Relaxed structures from a DFT study of Mg on In's site next to Sn on In's site in In2O3 (Ia-3); on the In site with 6 O at a mean 2.18 Å and the In site with 6 O at a mean 2.19 Å

They can include metastable forms, forms that only their symmetry keeps from distorting, and reference structures, such as a clean host or a free molecule. Many lattices were held, and may come from another functional. Learned potentials proposed many of the starting structures, and made any amorphous part.

A supercell with the defect (62 In, 1 Mg, 96 O and 1 Sn atoms, charge +1, net moment 1 μB), relaxed in HSE06:
160
Lattice="0 -10.157 -10.157 0 -10.157 10.157 -10.157 0 10.157" pbc="T T T"
In -2.196 -10.147 -7.624
O -0.962 -11.574 -6.43
O -1.415 -8.814 -6.046
Sn -0.007 -15.219 -5.057
In -2.527 -12.36 -5.092
In -0.003 -5.08 -5.077
O -1.345 -13.92 -4.182
O -3.653 -8.812 -4.106
O -4.109 -11.575 -3.747
O -1.351 -11.151 -3.664
O -0.97 -6.5 -3.731
In -0.03 -12.707 -2.868
Mg -2.096 -15.273 -2.556
In -2.881 -10.174 -2.549
In -2.197 -5.079 -2.542
In -5.135 -12.666 -2.239
In -0.007 -7.625 -2.194
O -3.789 -14.431 -1.679
O -1.066 -13.825 -1.367
O -6.426 -11.119 -1.414
O -1.349 -9.205 -1.415
O -4.103 -8.787 -1.344
O -0.972 -3.662 -1.343
O -1.408 -16.575 -1.005
O -3.666 -11.614 -0.994
O -1.427 -6.432 -0.969
In -0.002 -20.308 0
In -0.019 -15.24 -0.017
In -2.455 -12.998 0.037
In -7.626 -12.353 0.006
In -5.079 -10.172 0.008
In -2.541 -7.971 0.001
In -5.073 -5.082 0.004
In -0.012 -5.083 0.005
In -2.545 -2.882 -0.005
O -3.663 -16.565 0.958
O -1.401 -11.468 0.994
O -6.49 -8.818 0.98
O -3.648 -6.428 0.992
O -1.425 -1.344 0.966
O -4.079 -13.806 1.241
O -0.968 -18.889 1.343
O -6.046 -11.587 1.341
O -4.109 -3.657 1.347
O -1.328 -14.249 1.436
O -8.812 -11.133 1.429
O -3.732 -9.199 1.416
O -0.971 -8.719 1.357
O -6.412 -6.053 1.427
O -1.349 -4.113 1.423
In -5.067 -7.615 2.209
In -0.017 -2.536 2.188
In -2.873 -15.244 2.522
In -7.273 -10.149 2.542
In -2.891 -5.06 2.549
In -2.19 -10.13 2.562
In -5.069 -12.689 2.861
In -10.15 -7.618 2.884
In -0.008 -7.612 2.902
In -5.086 -2.536 2.885
O -6.443 -14.252 3.646
O -4.105 -16.649 3.725
O -1.343 -16.206 3.654
O -0.965 -11.549 3.741
O -3.732 -11.119 3.657
O -8.805 -9.187 3.668
O -6.039 -8.726 3.741
O -1.299 -5.955 3.718
O -6.417 -4.111 3.665
O -3.73 -0.969 3.653
O -9.253 -13.865 3.778
O -4.065 -6.493 3.765
O -3.672 -13.882 4.058
O -6.496 -11.498 4.102
O -1.422 -8.759 4.127
O -8.734 -6.422 4.115
O -3.66 -3.727 4.116
In -2.535 -17.43 5.075
In -5.078 -15.238 5.066
In -7.606 -13.033 5.079
In -2.543 -12.347 5.073
In -10.153 -10.162 5.077
In -5.077 -10.144 5.085
In -0.004 -10.14 5.095
In -7.613 -7.958 5.088
In -2.529 -7.23 5.137
In -5.061 -5.067 5.11
In -7.628 -2.879 5.073
O -6.492 -16.583 6.042
O -1.435 -13.89 6.039
O -8.746 -11.538 6.06
O -3.648 -8.785 6.061
O -6.487 -6.417 6.061
O -6.065 -13.819 6.417
O -4.113 -11.574 6.417
O -9.188 -8.754 6.43
O -0.896 -6.421 6.389
O -6.079 -3.651 6.419
O -6.423 -19.348 6.506
O -3.737 -16.203 6.49
O -8.839 -14.337 6.454
O -1.35 -11.125 6.498
O -6.42 -9.181 6.506
O -8.827 -4.108 6.506
O -3.709 -5.986 6.587
In -5.068 -17.788 7.274
In -0.008 -12.693 7.273
In -5.064 -7.596 7.289
In -7.254 -15.255 7.62
In -7.962 -10.167 7.618
In -2.885 -10.154 7.624
In -7.291 -5.082 7.619
In -10.155 -17.75 7.975
In -5.081 -12.696 7.962
O -8.793 -16.19 8.742
O -3.737 -14.267 8.735
O -6.428 -11.132 8.738
O -1.338 -9.186 8.727
O -6.029 -16.673 8.816
O -9.198 -11.594 8.817
O -4.109 -8.733 8.818
O -6.068 -6.497 8.825
O -8.821 -6.052 8.758
O -9.185 -1.423 8.819
O -8.734 -18.963 9.194
O -6.498 -13.899 9.179
O -3.663 -11.501 9.182
O -8.739 -8.815 9.189
O -6.486 -3.73 9.189
In -2.525 -7.939 10.136
In -7.612 -17.431 10.168
In -7.614 -12.357 10.16
In -5.076 -10.154 10.158
In -10.143 -10.145 10.167
In -7.627 -7.282 10.168
In -5.109 -5.101 10.164
O -8.746 -13.888 11.122
O -6.5 -8.81 11.132
O -8.742 -3.734 11.154
O -9.185 -16.649 11.502
O -6.048 -11.574 11.5
O -9.188 -6.495 11.54
O -8.806 -11.117 11.586
O -3.73 -9.171 11.572
O -6.431 -6.054 11.595
In -10.132 -12.68 12.371
In -5.071 -7.625 12.352
In -7.959 -15.235 12.695
In -7.271 -10.147 12.702
In -7.97 -5.078 12.698
O -8.811 -9.149 13.826
O -9.184 -13.813 13.897
O -6.054 -8.723 13.899
O -6.504 -11.493 14.264
O -8.793 -6.371 14.352
In -5.075 -10.151 15.226
In -7.619 -7.965 15.259
O -8.74 -11.493 16.21
O -9.194 -8.724 16.594
In -7.972 -10.148 17.784
